Simulation summary

Crystal; Space group; System; Method; Remark; Result
Mo3ReS4Se4; P3m1; (0001) in-plane biaxial strain of -1%; GFN1-xTB (tight binding); doubtful: it relaxed to a cell whose proportions differ from the given one's by over 8%; mean atomic volume 18 Å3/atom
ordered Sr0.5Ca0.5O; P-6m2; -; GGA-PBEsol; -; "cell parameter a 3.412 angstrom; cell length c 5.984 angstrom; crystal density 4.395 g/cm³; mean nearest-neighbor separation 2.454 angstrom; smallest first-neighbour distance of calcium 2.434 angstrom; d_max from Ca to its first coordination shell 2.434 angstrom"
PbB2GeO6; R-3; -; GGA-PBEsol; -; "elastic constant C13 93.74 GPa; elastic constant C33 134.7 GPa; elastic constant C44 42.32 GPa; Poisson's ratio from the Hill-averaged bulk and shear moduli 0.311; longitudinal wave speed c_L in a polycrystal 5.930 km s⁻¹; transverse wave speed c_T in a polycrystalline solid 3.106 km s⁻¹"
ordered PtGe0.5Si0.5; Pmc21; (001) in-plane biaxial strain of -2%; GGA-PBEsol; -; "near-Fermi-level density of states (DOS, window half-width ≈ 0.2 eV) 0.240 states/eV per atom; energy relative to the unstrained structure 10.23 meV per atom; ⟨σ_∥⟩ (tension positive) -5.183 GPa"